Calculated properties

## CaSnWO6 (P-31c, trigonal), Mössbauer signal from 119Sn nuclei
r²SCAN results
isomer shift against CaSnO3 or SnO2 (Sn): 0.12 mm/s
quadrupole splitting (Sn): -0.27 mm/s
field gradient Vzz (Sn): 3.20 ×10²¹ V/m²
field gradient's asymmetry (Sn): 0.00

## Ag2PdCl2F2 (Cmce, orthorhombic)
r2SCAN shifted to the HSE06 gap results
refractive index at long wavelengths: 1.97
electronic permittivity: 3.90
refractive index at 589 nm: 2.05
birefringence at long wavelengths: 0.092
birefringence at 589 nm: 0.100
onset of direct absorption at 1 per μm: 3.03 eV

## TiTe (P63/mmc, hexagonal)
r²SCAN results
nearest neighbours (Ti–Te): 2.85 Å

## LaRhPdP2 (P4/nmm, tetragonal)
r²SCAN results
mean Bader charge (La): 1.63 e
mean Bader charge (Rh): -0.39 e
mean Bader charge (Pd): -0.26 e
mean Bader charge (P): -0.49 e

## SrVO3 (P21/m, monoclinic)
GW (G0W0 from r2SCAN) results
computed band gap: 2.26 eV

## PtSnS4 (P2/m, monoclinic)
HSE results
computed least direct gap: 2.20 eV
computed band gap with spin-orbit coupling: 1.83 eV
computed least direct gap with spin-orbit coupling: 2.23 eV

## Ba2Zn2As2O (C2/m, monoclinic)
r²SCAN results
distance to the next valence band: 0.00 eV

## Mg2InGa2 (P4/mbm)
r²SCAN results
electrons per atom (filled shells, Ga 4p): 2.7
band centre from the Fermi level (filled shells, Ga 4p): -3.20 eV

## Hf3Mn2Zn (P4/mmm)
r²SCAN results
formation energy: -0.09 eV per atom

## C8H8Cu3I3N6S (P-1)
r2SCAN+rVV10 results
hole density of states mass: 7.8 m_e
effective density of valence states at 300 K: 5.5e+20 per cm³
distance to the next valence band: 0.10 eV

## IrAsO4 (I41md, tetragonal)
HSE results
computed band gap: 0.41 eV

## RbSrZnF6 (Imma, orthorhombic)
r²SCAN results
net magnetic moment: 0.00 μB per atom